{"formula": "amorphous SiO2 with 4.1×10¹⁴ OH/cm²", "case": "bis(cyclopentadienyl)ruthenium adsorbed, 1.45 nm² periodic slab model", "xc": "transition-state theory on optB88-vdW//r2SCAN+rVV10", "remark": "not checked against measurements; one patch of a glass that a learned potential made; the slab has a lower form", "Arrhenius activation energy of molecular desorption at 250 °C [eV]": 1.03, "log10 k_des (k_des in s⁻¹) for desorption of the intact molecule at 150 °C": 4.3, "log10 k_des (k_des in s⁻¹) for desorption of the intact molecule at 250 °C": 6.7, "log10 k_des (k_des in s⁻¹) for desorption of the intact molecule at 350 °C": 8.3, "log10 k_des (k_des in s⁻¹) for desorption of the intact molecule at 450 °C": 9.4}
{"formula": "clean Ru(0001)", "case": "(1-ethyl-1,4-cyclohexadiene)(ethylbenzene)ruthenium adsorbed, 1.01 nm² periodic slab model", "xc": "transition-state theory on optB88-vdW//r2SCAN+rVV10", "remark": "not checked against measurements; crowded by its periodic images; the adsorbed molecule has a nearly broken bond", "Arrhenius activation energy of molecular desorption at 250 °C [eV]": 2.90, "log10 k_des (k_des in s⁻¹) for desorption of the intact molecule at 150 °C": -16.0, "log10 k_des (k_des in s⁻¹) for desorption of the intact molecule at 250 °C": -9.3, "log10 k_des (k_des in s⁻¹) for desorption of the intact molecule at 350 °C": -4.9, "log10 k_des (k_des in s⁻¹) for desorption of the intact molecule at 450 °C": -1.7}